Calculations on Cu<sub>3</sub>ZnMg<sub>2</sub> (R-3m) with DFT-r2SCAN yield a ρ(300 K) of 4.9 μΩ cm. Calculations on Al<sub>2</sub>In<sub>2</sub>AsSb<sub>3</sub> (P3m1) with DFT-HSE06 yield a calculated E<sub>g</sub> (direct) of 0.393 eV. With DFT-PBEsol, we obtain for Lu<sub>2</sub>B<sub>3</sub>C (Imm2) (remark: without LO-TO splitting) a top zone-centre optical mode of 848 cm⁻¹. With DFT-PBEsol, we obtain for BaMg2AsBi (P3m1) a softest optical mode frequency at q = 0 (negative if unstable) of 67.42 cm⁻¹.